Computed values

compound	system	theory	remark	result
interstitial Ag in amorphous As2Se3	+1 charge state, Fermi level at the middle of the gap, averaged over supercells using the most stable site in each	PBEsol on r2SCAN geometries	not checked against measurements; a learned potential made the glass; the guest binds to a flaw of the glass in some cells	solution energy relative to bulk Ag -0.05 eV; incorporation energy relative to an isolated Ag atom -3.14 eV
α-cristobalite SiO2(101) surface with 4.9 single silanol groups per nm²	ordered monolayer of the silanetriol C12H28O3Si (O-H* + R-Si(OH)3 → O-Si(OH)2R* + H2O, R = dodecyl), surface density 4.9 molecules per nm², 2 in each cell	optB88-vdW on rev-vdW-DF2 geometries	this kind of calculation missed its lab check; such changes were mostly too negative; the silanes aren't cross-linked	surface-dipole contribution to the work function change on coating (vacuum-level step, no band bending) -0.09 eV
hydrogenated amorphous SiC with 42 atomic percent hydrogen (simulated as Si40C44H60)	reaction Si-CH3 + H2 → Si-H + CH4 of one molecule with one Si-CH3 bond, at one typical 1.88 Å bond of the attacked SiC4 unit, leaving-group C attached to 3 H and 1 Si, its other bonds at 109°, 112° and 113° to this one	r2SCAN+rVV10	the glass is a bond-switching model	zero-point energy correction to the pre-reaction complex energy (relative to the free gas and the empty glass) 0.10 eV; ZPE correction to the reaction energy (relative to the free gas and the empty glass, by-product removed to the gas phase) 0.17 eV
low-density amorphous structure of InGaZnO4 at 4.75 grams per cubic centimetre	O atom (bonded to 1 In and 3 Zn; 2.96 Å from the defect) at interstitial H (charge -1; as a hydroxyl; nearest metals Zn at 2.4 Å, In at 2.5 Å, Zn at 2.5 Å, Zn at 2.9 Å and Ga at 3.1 Å)	HSE06 on r2SCAN geometries	such values missed their lab check; a learned potential made the glass; metals trap two of the electrons, and in HSE06 such forms are almost never as stable as charge +1	NQCC C_Q for ¹⁷O -1.64 MHz
the gas-phase reaction cyclo[CH2CH2CH2CH2CH2] → cyclo[CH2CH2CH2CHCH] + H2	-	r2SCAN-D4//PBE0-D3(BJ)	not checked against measurements	ΔH_rxn at 298 K 114.6 kJ/mol
gaseous MoCl5(AsH3)	name: (arsine)pentachloromolybdenum	binary-encounter-Bethe (BEB) theory on Hartree-Fock orbitals with an ωB97M-V threshold	not checked against measurements; its ionization threshold is unsure; Hartree-Fock's electronic state may differ from DFT's	10 eV total electron ionisation (EI) cross-section 0.0902 Å²; 12 eV total electron ionisation (EI) cross-section 0.383 Å²; 15 eV total electron ionisation (EI) cross-section 2.64 Å²; 20 eV total electron ionisation (EI) cross-section 8.49 Å²; 30 eV total electron ionisation (EI) cross-section 16.3 Å²; 50 eV total electron ionisation (EI) cross-section 22.4 Å²
wurtzite AlN with Zn on 25% of the cation sites and Zr on 25% of the cation sites	stress-free, one quasi-random Al24Zn12Zr12N48 cell, single domain	hybrid DFT (HSE06)	not checked against measurements	C11 277 GPa; C12 139 GPa; C13 122 GPa; C33 198 GPa; C44 87 GPa
aqueous [Zn(C6H4O2)2(H2O)]²⁻	trigonal bipyramidal, singlet, ligand bound by 4 phenolic O; ligand, in any protonation state: catecholate	ωB97M-V/SMD//B3LYP-D4 with 12 explicit outer waters	-	net intrinsic atomic orbital charge of the outer-sphere water molecules -0.62 e